When a K_Zr center in ZrSi2 in No. 63 (rich limits set by the pure elements or spontaneous vacancies, ignoring other compounds) is calculated with optB86b-vdW on r²SCAN geometries (remark: not checked against measurements), the solution energy (Zr-rich, K from bulk K) is 4.72 eV and the solution energy (Si-rich, K from bulk K) is 2.71 eV.
When a Nb_i center in Ni2Si in No. 62 is calculated with optB86b-vdW on r²SCAN geometries (remark: not checked against measurements; the whole cell distorts, so it may depend on the cell's size; it pushes an atom of Ni off its site), the solution energy (against bulk Nb) is 3.46 eV.
We ran RPBE on r²SCAN geometries on a Be_Si center in Pd2Si in No. 189 (the lowest of the inequivalent sites) (remark: not checked against measurements) and found that its solution energy (against bulk Be and bulk Si) is 0.65 eV.
We ran RPBE on r²SCAN geometries on an Al_i center in IrSi in No. 62 (remark: not checked against measurements) and found that its solution energy (against bulk Al) is 1.17 eV.
We ran optB86b-vdW on r²SCAN geometries on a Sc_Ta center in Ta5N6 in No. 193 (the lowest of the inequivalent sites) (remark: not checked against measurements) and found that its solution energy (against bulk Sc and bulk Ta) is -2.67 eV.
We ran r²SCAN on a Cu_Al center in Al2Au in No. 225 (rich limits set by the pure elements or spontaneous vacancies, ignoring other compounds) (remark: not checked against measurements) and found that its solution energy (Au-rich, Cu from bulk Cu) is 0.38 eV and its solution energy (Al-rich, Cu from bulk Cu) is 1.10 eV.
We ran optB86b-vdW on r²SCAN geometries on a Sb_W center in WSi2 in No. 139 (rich limits set by the pure elements or spontaneous vacancies, ignoring other compounds) (remark: not checked against measurements; may not be converged with the cell's size) and found that its solution energy (W-rich, Sb from bulk Sb) is 6.69 eV and its solution energy (Si-rich, Sb from bulk Sb) is 5.77 eV.
When He trapped at a vacancy of C in WC in P-6m2 (He next to 4 W and 1 C, including the vacancy's formation, He taken from He gas, removed C referred to the pure element) is calculated with PBEsol on rescaled r²SCAN geometries (remark: not checked against measurements), the solution energy (without zero-point energy) is 6.34 eV and the solution energy (with zero-point energy from r2SCAN) is 6.43 eV.
We ran RPBE on r²SCAN geometries on an extra In atom in amorphous Pd80Si20 (relaxed from the largest voids, mean over sites) (remark: not checked against measurements; a learned potential made the glass) and found that its solution energy (against bulk In) is -0.46 eV and its solution energy at the easiest hop's saddle (against bulk In) is 0.36 eV.
We ran PBEsol on r²SCAN geometries on an extra Mo atom in amorphous ZrSiO4 (charge +3, Fermi level at mid-gap, mean over cells' lowest sites) (remark: not checked against measurements; a learned potential made the glass) and found that its solution energy (against bulk Mo) is 2.08 eV and its solution energy (against a free Mo atom) is -5.04 eV.
When the bound B–vacancy pair, with the vacancy on the V site, in AlV2C in No. 194 (B next to 3 C, including the vacancy's formation, B taken from α-rhombohedral B, removed V referred to the pure element) is calculated with RPBE on rescaled r²SCAN geometries (remark: not checked against measurements), the solution energy (without zero-point energy) is 3.46 eV.
When a Zr_W center in W2C in No. 162 is calculated with RPBE on r²SCAN geometries (remark: not checked against measurements), the solution energy (against bulk Zr and bulk W) is -1.22 eV.
When one additional Ir atom in normal-density a-SiO2 (bond-switching model) (charge +1, Fermi level at mid-gap, mean over cells' lowest sites) is calculated with r²SCAN+rVV10 on r²SCAN geometries (remark: not checked against measurements; the glass is a bond-switching model), the solution energy (against bulk Ir) is 5.56 eV and the solution energy (against a free Ir atom) is -2.02 eV.
We ran r²SCAN+rVV10 on r²SCAN geometries on interstitial Ir in amorphous ZrO2 (charge -1, Fermi level at mid-gap, mean over cells' lowest sites) (remark: not checked against measurements; a learned potential made the glass) and found that its solution energy (against bulk Ir) is 3.66 eV and its solution energy (against a free Ir atom) is -3.92 eV.
We ran PBEsol on r²SCAN geometries on interstitial Mo in amorphous Ta3N5 (charge 0, mean over cells' lowest sites) (remark: not checked against measurements; a learned potential made the glass; charge or spin leaves the guest in some cells) and found that its solution energy (against bulk Mo) is -1.11 eV and its solution energy (against a free Mo atom) is -8.23 eV.
When I trapped at a vacancy of Si in RhSi in Pnma (I next to 6 Rh and 4 Si, including the vacancy's formation, I taken from HI with release of H2, removed Si referred to the pure element) is calculated with RPBE on rescaled r²SCAN geometries (remark: not checked against measurements), the solution energy (without zero-point energy) is 3.95 eV and the solution energy (with zero-point energy from r2SCAN) is 3.98 eV.
We ran RPBE on rescaled r²SCAN geometries on the bound C–vacancy pair, with the vacancy on the Ti site, in TiRu in No. 221 (C next to 4 Ru and 1 Ti, including the vacancy's formation, C taken from diamond, removed Ti referred to the pure element) (remark: not checked against measurements) and found that its solution energy (without zero-point energy) is 4.46 eV.
We ran RPBE on rescaled r²SCAN geometries on the bound Cl–vacancy pair, with the vacancy on the Nb site, in NbB2 in No. 191 (Cl next to 10 B and 2 Nb, including the vacancy's formation, Cl taken from HCl with release of H2, removed Nb referred to the pure element) (remark: not checked against measurements; the real crystal is probably full of vacancies, unlike this ideal one) and found that its solution energy (without zero-point energy) is 8.53 eV and its solution energy (with zero-point energy from r2SCAN) is 8.53 eV.
We ran r²SCAN on interstitial Rh in amorphous Si4O5N2 (charge +1, Fermi level at mid-gap, mean over cells' lowest sites) (remark: not checked against measurements; a learned potential made the glass) and found that its solution energy (against bulk Rh) is 2.85 eV and its solution energy (against a free Rh atom) is -2.55 eV.
When V on Al's site in Ni2Al3 in P-3m1 (the lowest of the inequivalent sites) is calculated with RPBE on r²SCAN geometries (remark: not checked against measurements), the solution energy (against bulk V and bulk Al) is 1.58 eV.
We ran RPBE on r²SCAN geometries on interstitial V in amorphous Ni60Nb40 (relaxed from the largest voids, mean over sites) (remark: not checked against measurements; a learned potential made the glass) and found that its solution energy (against bulk V) is 0.61 eV and its solution energy at the easiest hop's saddle (against bulk V) is 1.78 eV.
We ran r²SCAN on interstitial Na in amorphous Ti47N33O20 (relaxed from the largest voids, mean over sites) (remark: not checked against measurements; a learned potential made the glass) and found that its solution energy (against bulk Na) is 0.47 eV.
When a Zn_C center in Mo2C in No. 60 is calculated with r²SCAN (remark: not checked against measurements), the solution energy (against bulk Zn and diamond) is 4.80 eV.
When interstitial Mo in amorphous GeSe (charge +5, Fermi level at mid-gap, mean over cells' lowest sites) is calculated with PBEsol on r²SCAN geometries (remark: not checked against measurements; a learned potential made the glass), the solution energy (against bulk Mo) is 2.16 eV and the solution energy (against a free Mo atom) is -4.95 eV.